Relaxed structures from a DFT study of the reaction Si-H* + Ti(NMe2)4 → Si-Ti(NMe2)3* + HNMe2 (ligand exchange on a hydrogen-ended surface) on Si(110), with one H on each top Si atom

They can include metastable forms, forms that only their symmetry keeps from distorting, and reference structures, such as a clean host or a free molecule. Many lattices were held, and may come from another functional. Learned potentials proposed many of the starting structures, and made any amorphous part.

A slab (6 C, 41 H, 3 N, 60 Si and 1 Ti atoms), relaxed in r2SCAN+rVV10 with the first 24 atoms held:
111
Lattice="11.531 0 0 0 10.8715 0 0 0 27.5" pbc="T T F"
H 0 0.874 6
H 3.844 0.874 6
H 7.687 0.874 6
H 1.922 3.203 6
H 5.766 3.203 6
H 9.609 3.203 6
H 0 6.309 6
H 3.844 6.309 6
H 7.687 6.309 6
H 1.922 8.639 6
H 5.766 8.639 6
H 9.609 8.639 6
Si 0 0 7.214
Si 3.844 0 7.214
Si 7.687 0 7.214
Si 1.922 4.077 7.214
Si 5.766 4.077 7.214
Si 9.609 4.077 7.214
Si 0 5.436 7.214
Si 3.844 5.436 7.214
Si 7.687 5.436 7.214
Si 1.922 9.513 7.214
Si 5.766 9.513 7.214
Si 9.609 9.513 7.214
Si 3.843 1.364 9.124
Si 7.689 1.357 9.123
Si 11.528 1.356 9.125
Si 1.917 2.718 9.128
Si 5.769 2.718 9.127
Si 9.609 2.716 9.123
Si 3.843 6.796 9.123
Si 7.692 6.799 9.123
Si 11.527 6.8 9.121
Si 1.921 8.152 9.122
Si 5.765 8.15 9.12
Si 9.609 8.163 9.15
Si 1.914 4.084 11.043
Si 5.771 4.085 11.042
Si 9.61 4.078 11.036
Si 3.842 5.431 11.036
Si 7.695 5.444 11.04
Si 11.522 5.446 11.037
Si 1.92 9.512 11.035
Si 5.765 9.512 11.031
Si 3.843 10.869 11.036
Si 7.689 10.866 11.036
Si 11.527 10.866 11.041
Si 9.608 9.504 11.1
Si 3.844 1.368 12.947
Si 7.683 1.352 12.946
Si 9.611 2.697 12.937
Si 3.841 6.791 12.949
Si 1.919 8.145 12.946
Si 5.763 8.144 12.94
Si 0.004 1.345 12.956
Si 1.917 2.715 12.955
Si 5.768 2.717 12.953
Si 7.701 6.809 12.957
Si 11.512 6.81 12.952
Si 9.606 8.194 13.084
Si 9.606 4.065 14.837
Si 7.689 5.409 14.835
Si 11.521 5.411 14.828
Si 1.919 9.529 14.835
Si 5.773 9.53 14.824
Si 7.713 10.845 14.841
Si 3.846 10.862 14.842
Si 1.919 4.083 14.864
Si 5.76 4.082 14.865
Si 3.84 5.428 14.862
Si 11.504 10.843 14.86
Si 9.608 9.462 15.11
H 0.11 0.892 16.031
H 7.562 0.895 16.013
H 7.727 6.284 16.045
H 11.475 6.299 16.024
H 1.965 8.645 16.042
H 5.747 8.644 16.026
H 3.849 0.849 16.07
H 1.914 3.222 16.088
H 5.764 3.217 16.086
H 9.606 3.211 16.067
H 3.841 6.299 16.081
H 9.11 0.949 17.364
H 0.879 6.863 17.712
H 10.662 1.624 17.845
Ti 9.522 8.988 17.773
H 7.478 6.902 17.935
H 5.97 7.807 17.909
H 0.667 8.6 17.928
H 10.52 5.356 18.058
H 5.98 10.189 18.1
C 9.832 0.988 18.183
N 10.469 7.444 18.318
C 0.382 7.623 18.331
N 7.691 8.975 18.261
C 6.95 7.736 18.401
N 10.31 10.537 18.538
H 7.446 0.167 18.617
C 10.104 6.111 18.743
C 6.896 10.102 18.704
H 9.022 5.983 18.772
H 9.357 1.484 19.044
H 0.738 0.214 19.115
H 0.783 7.541 19.353
H 6.78 7.496 19.462
C 11.362 10.62 19.531
H 10.499 5.9 19.748
H 6.591 9.979 19.754
H 0.091 9.635 19.918
H 11.035 0.366 20.38

A slab (6 C, 41 H, 3 N, 60 Si and 1 Ti atoms), relaxed in r2SCAN+rVV10 with the first 24 atoms held:
111
Lattice="11.531 0 0 0 10.8715 0 0 0 27.5" pbc="T T F"
H 0 0.874 6
H 3.844 0.874 6
H 7.687 0.874 6
H 1.922 3.203 6
H 5.766 3.203 6
H 9.609 3.203 6
H 0 6.309 6
H 3.844 6.309 6
H 7.687 6.309 6
H 1.922 8.639 6
H 5.766 8.639 6
H 9.609 8.639 6
Si 0 0 7.214
Si 3.844 0 7.214
Si 7.687 0 7.214
Si 1.922 4.077 7.214
Si 5.766 4.077 7.214
Si 9.609 4.077 7.214
Si 0 5.436 7.214
Si 3.844 5.436 7.214
Si 7.687 5.436 7.214
Si 1.922 9.513 7.214
Si 5.766 9.513 7.214
Si 9.609 9.513 7.214
Si 3.843 1.364 9.125
Si 7.689 1.357 9.123
Si 11.528 1.355 9.126
Si 1.917 2.718 9.128
Si 5.769 2.718 9.127
Si 9.609 2.715 9.122
Si 3.843 6.796 9.123
Si 7.692 6.799 9.123
Si 11.527 6.799 9.121
Si 1.921 8.151 9.122
Si 5.765 8.15 9.119
Si 9.609 8.163 9.15
Si 1.914 4.083 11.043
Si 5.771 4.085 11.042
Si 9.609 4.077 11.036
Si 3.842 5.431 11.036
Si 7.695 5.444 11.04
Si 11.522 5.445 11.036
Si 1.919 9.511 11.036
Si 5.765 9.511 11.031
Si 3.843 10.869 11.036
Si 7.688 10.865 11.036
Si 11.527 10.866 11.042
Si 9.608 9.504 11.1
Si 7.682 1.349 12.947
Si 3.844 1.368 12.946
Si 9.609 2.694 12.936
Si 3.841 6.792 12.948
Si 1.919 8.145 12.947
Si 5.763 8.144 12.94
Si 0.004 1.345 12.959
Si 1.917 2.715 12.955
Si 5.769 2.717 12.953
Si 7.701 6.81 12.955
Si 11.511 6.809 12.951
Si 9.606 8.195 13.083
Si 9.603 4.062 14.835
Si 7.689 5.411 14.833
Si 11.518 5.406 14.824
Si 1.919 9.53 14.836
Si 5.772 9.527 14.825
Si 7.712 10.841 14.842
Si 3.847 10.863 14.842
Si 1.92 4.084 14.863
Si 5.76 4.083 14.864
Si 3.84 5.429 14.861
Si 11.503 10.843 14.863
Si 9.608 9.459 15.113
H 0.108 0.891 16.036
H 7.557 0.892 16.014
H 7.729 6.285 16.044
H 11.464 6.293 16.02
H 1.968 8.647 16.042
H 5.742 8.642 16.027
H 3.852 0.849 16.069
H 1.916 3.224 16.088
H 5.764 3.219 16.086
H 9.601 3.208 16.066
H 3.841 6.299 16.08
H 9.081 0.905 17.371
H 0.847 6.86 17.679
H 10.629 1.594 17.849
Ti 9.505 8.96 17.775
H 5.989 7.729 17.874
H 0.61 8.596 17.867
H 7.514 6.857 17.969
H 10.495 5.329 18.103
H 5.941 10.123 18.116
C 9.804 0.951 18.189
N 10.446 7.42 18.334
C 0.355 7.622 18.299
N 7.674 8.94 18.262
C 6.954 7.689 18.4
N 10.292 10.505 18.546
H 7.4 0.127 18.612
C 6.865 10.054 18.709
C 10.112 6.093 18.797
H 9.034 5.962 18.888
H 9.324 1.445 19.049
H 0.712 0.196 19.134
H 0.788 7.569 19.309
H 6.754 7.465 19.459
C 11.337 10.594 19.544
H 10.561 5.9 19.783
H 6.575 9.93 19.764
H 0.071 9.611 19.931
H 11 0.337 20.392

A slab (6 C, 41 H, 3 N, 60 Si and 1 Ti atoms), relaxed in r2SCAN+rVV10 with the first 24 atoms held:
111
Lattice="11.531 0 0 0 10.8715 0 0 0 27.5" pbc="T T F"
H 0 0.874 6
H 3.844 0.874 6
H 7.687 0.874 6
H 1.922 3.203 6
H 5.766 3.203 6
H 9.609 3.203 6
H 0 6.309 6
H 3.844 6.309 6
H 7.687 6.309 6
H 1.922 8.639 6
H 5.766 8.639 6
H 9.609 8.639 6
Si 0 0 7.214
Si 3.844 0 7.214
Si 7.687 0 7.214
Si 1.922 4.077 7.214
Si 5.766 4.077 7.214
Si 9.609 4.077 7.214
Si 0 5.436 7.214
Si 3.844 5.436 7.214
Si 7.687 5.436 7.214
Si 1.922 9.513 7.214
Si 5.766 9.513 7.214
Si 9.609 9.513 7.214
Si 3.844 1.364 9.124
Si 7.691 1.358 9.122
Si 11.528 1.357 9.124
Si 1.918 2.718 9.128
Si 5.769 2.718 9.127
Si 9.61 2.717 9.124
Si 3.844 6.795 9.126
Si 7.691 6.799 9.12
Si 11.528 6.798 9.122
Si 1.921 8.151 9.122
Si 5.766 8.151 9.121
Si 9.61 8.161 9.149
Si 1.916 4.079 11.046
Si 5.77 4.08 11.045
Si 9.609 4.081 11.037
Si 3.843 5.432 11.043
Si 7.692 5.443 11.034
Si 11.525 5.442 11.038
Si 1.919 9.516 11.032
Si 5.768 9.516 11.031
Si 3.844 10.868 11.034
Si 7.695 10.868 11.034
Si 11.523 10.868 11.037
Si 9.61 9.5 11.1
Si 7.695 1.348 12.948
Si 7.7 6.812 12.943
Si 11.52 6.81 12.948
Si 1.919 8.153 12.944
Si 5.769 8.157 12.945
Si 11.519 1.346 12.954
Si 3.842 1.354 12.952
Si 1.915 2.699 12.953
Si 5.77 2.702 12.954
Si 9.609 2.721 12.953
Si 3.846 6.801 12.954
Si 9.61 8.188 13.083
Si 0.026 5.425 14.833
Si 7.672 5.434 14.831
Si 1.895 9.527 14.842
Si 5.776 9.539 14.839
Si 7.738 10.844 14.846
Si 1.933 4.071 14.854
Si 5.766 4.077 14.854
Si 9.611 4.106 14.858
Si 3.848 5.423 14.857
Si 11.469 10.838 14.854
Si 3.833 10.853 14.856
Si 9.595 9.419 15.133
H 0.034 0.924 16.003
H 7.671 0.93 15.996
H 0.085 6.323 16.031
H 7.63 6.344 16.017
H 1.911 8.615 16.029
H 5.749 8.627 16.029
H 3.833 0.85 16.076
H 1.927 3.218 16.083
H 5.773 3.225 16.086
H 9.612 3.24 16.08
H 3.847 6.279 16.086
H 10.224 6.005 17.481
H 8.677 5.173 17.639
H 6.919 9.359 17.725
Ti 9.557 8.746 17.804
H 1.435 9.928 17.801
H 6.869 0.244 17.865
H 11.412 10.753 17.906
C 9.352 5.889 18.13
H 1.555 7.516 18.265
N 8.683 7.155 18.357
N 11.35 8.698 18.383
C 0.499 9.981 18.374
C 7.22 10.201 18.359
H 6.72 6.397 18.477
N 8.659 10.228 18.554
H 8.867 1.446 18.706
C 0.671 7.653 18.905
H 0.142 6.703 18.965
H 9.681 5.437 19.08
C 7.451 6.948 19.089
C 9.064 0.534 19.289
H 6.692 10.108 19.321
H 7.004 7.891 19.398
H 0.744 10.305 19.397
H 10.125 0.502 19.535
H 1.027 7.911 19.914
H 7.639 6.351 19.993
H 8.5 0.616 20.23

A slab (6 C, 41 H, 3 N, 60 Si and 1 Ti atoms), relaxed in r2SCAN+rVV10 with the first 24 atoms held:
111
Lattice="11.531 0 0 0 10.8715 0 0 0 27.5" pbc="T T F"
H 0 0.874 6
H 3.844 0.874 6
H 7.687 0.874 6
H 1.922 3.203 6
H 5.766 3.203 6
H 9.609 3.203 6
H 0 6.31 6
H 3.844 6.31 6
H 7.687 6.31 6
H 1.922 8.639 6
H 5.766 8.639 6
H 9.609 8.639 6
Si 0 0 7.214
Si 3.844 0 7.214
Si 7.687 0 7.214
Si 1.922 4.077 7.214
Si 5.766 4.077 7.214
Si 9.609 4.077 7.214
Si 0 5.436 7.214
Si 3.844 5.436 7.214
Si 7.687 5.436 7.214
Si 1.922 9.513 7.214
Si 5.766 9.513 7.214
Si 9.609 9.513 7.214
Si 3.844 1.364 9.125
Si 7.69 1.356 9.126
Si 11.529 1.357 9.124
Si 1.917 2.718 9.128
Si 5.771 2.718 9.128
Si 9.609 2.716 9.123
Si 3.844 6.796 9.123
Si 7.692 6.8 9.122
Si 11.526 6.799 9.123
Si 1.921 8.15 9.121
Si 5.766 8.151 9.121
Si 9.61 8.163 9.151
Si 1.915 4.086 11.042
Si 5.773 4.084 11.044
Si 9.607 4.078 11.036
Si 3.845 5.431 11.036
Si 7.695 5.448 11.04
Si 11.521 5.445 11.04
Si 1.921 9.511 11.032
Si 5.767 9.511 11.033
Si 3.844 10.869 11.035
Si 7.69 10.865 11.041
Si 11.528 10.865 11.037
Si 9.61 9.504 11.103
Si 0.003 1.35 12.948
Si 3.843 1.369 12.944
Si 9.607 2.694 12.936
Si 3.846 6.791 12.949
Si 1.923 8.142 12.941
Si 5.766 8.147 12.946
Si 7.681 1.345 12.957
Si 1.917 2.716 12.95
Si 5.769 2.717 12.956
Si 7.706 6.812 12.957
Si 11.515 6.809 12.956
Si 9.611 8.196 13.089
Si 9.613 4.063 14.833
Si 7.699 5.409 14.832
Si 11.529 5.407 14.83
Si 1.912 9.527 14.825
Si 5.761 9.534 14.831
Si 11.502 10.841 14.843
Si 3.835 10.866 14.84
Si 1.927 4.079 14.862
Si 5.767 4.084 14.865
Si 3.845 5.428 14.861
Si 7.711 10.844 14.863
Si 9.605 9.461 15.122
H 0.138 0.894 16.011
H 7.572 0.893 16.035
H 7.756 6.284 16.038
H 11.496 6.28 16.04
H 1.942 8.646 16.032
H 5.703 8.645 16.032
H 3.833 0.852 16.068
H 1.922 3.216 16.085
H 5.771 3.221 16.089
H 9.617 3.209 16.064
H 3.841 6.299 16.08
H 10.238 0.897 17.416
H 6.802 6.922 17.671
H 8.689 1.66 17.754
H 1.573 7.698 17.843
H 7.046 8.662 17.796
Ti 9.668 9.014 17.8
H 0.009 6.9 17.947
C 9.458 0.997 18.176
H 1.724 10.109 18.16
H 8.666 5.398 18.267
C 7.273 7.706 18.281
N 11.488 8.976 18.306
N 8.707 7.499 18.393
C 0.62 7.689 18.39
N 8.889 10.581 18.527
H 0.308 0.133 18.741
C 0.815 10.041 18.778
H 6.93 0.378 18.941
C 9.011 6.198 18.942
H 9.891 1.496 19.056
H 10.081 6.073 19.104
H 6.791 7.701 19.271
H 0.831 7.421 19.437
C 7.773 10.741 19.434
H 7.428 9.78 19.814
H 1.131 9.858 19.816
H 8.502 6.056 19.907
H 8.068 0.485 20.297
